Computed values

We ran r2SCAN+U on VO(H2PO4)2 (space group P4/ncc) and found that its mean Bader charge on vanadium atoms is 2.21 e, its mean Bader charge on hydrogen atoms is 0.66 e, its mean Bader charge on phosphorus atoms is 3.90 e and its mean Bader charge on oxygen atoms is -1.41 e. We ran r2SCAN meta-GGA on Ca3Al2TiO8 (space group P21) and found that its mean Bader charge on calcium atoms is 1.59 e, its mean Bader charge on aluminum atoms is 2.57 e, its mean Bader charge on titanium atoms is 2.31 e and its mean Bader charge on oxygen atoms is -1.53 e. We ran r2SCAN+rVV10 on Sr2GeSb2 (space group P21/c) and found that its average atomic basin volume of strontium from Bader analysis is 21.0 Å3, its average atomic basin volume of germanium from Bader analysis is 25.5 Å3 and its average atomic basin volume of antimony from Bader analysis is 46.7 Å3. We ran r2SCAN+U on CoW(PO4)2 (space group P21/m) and found that its 3d orbital population per Co atom (occupied states) is 7.2, its normalized first moment of the occupied Co 3d projected density of states about the VBM is -3.33 eV, its 5d orbital population per W atom (occupied states) is 3.5, its normalized first moment of the occupied W 5d projected density of states about the VBM is -4.03 eV, its 3p orbital population per P atom (occupied states) is 1.0 and its normalized first moment of the occupied P 3p projected density of states about the VBM is -6.83 eV. When TbErNCl3 (space group C2/m) is calculated with r2SCAN+rVV10, the b-axis hole effective mass is 0.78 m_e. When Rb2KGaAs2 (space group Ibam) is calculated with r2SCAN+rVV10, the Vzz(Rb) is -6.10 ×10²¹ V/m², the EFG asymmetry (Rb) is 0.55, the abs(CQ) for Rb is 19.7 MHz, the highest NQR transition frequency for Rb is 10.3 MHz, the Vzz(K) is -3.58 ×10²¹ V/m² and the EFG asymmetry (K) is 0.55. We ran r2SCAN meta-GGA on Ba2ScV3O11 (space group P21/c) and found that its volume per atom is 15 Å³ per atom. We ran r2SCAN meta-GGA on CoBe12 (space group I4/mmm) and found that its bulk modulus K is 133 GPa. When Rb3Pa2Se5Cl2 (space group I4/mmm) is calculated with r2SCAN+rVV10, the Vzz(Cl) is 3.36 ×10²¹ V/m², the EFG asymmetry (Cl) is 0.00, the abs(CQ) for Cl is 6.64 MHz and the highest NQR transition frequency for Cl is 3.32 MHz. When Cs2CaEuBi2 (space group P-4m2) is calculated with r2SCAN+rVV10, the energy above the hull (EAH) is 1 meV atom⁻¹, the cohesion energy is 2.77 eV/atom, the density is 5.28 g/cm³ and the E_form (SOC) is -0.876 eV/atom. When TlPd2Se3 (space group P-3m1) is calculated with r2SCAN meta-GGA, the conduction-band density-of-states effective mass is 0.52 m_e, the CB effective density of states at 300 K is 9.4e+18 cm⁻³, the spacing of the two lowest CBs is 0.48 eV, the hole effective mass is 0.40 m_e, the valence-band density-of-states effective mass is 0.86 m_e and the effective density of states in the valence band at 300 K is 2e+19 cm⁻³. We ran r2SCAN meta-GGA on Ag2AuNpO6 (space group C2/m) and found that its m*h (15° off [101]) is 1.6 m_e, its b-axis hole effective mass is 1.9 m_e and its effective mass of holes at 20° to the c-axis is 7.2 m_e.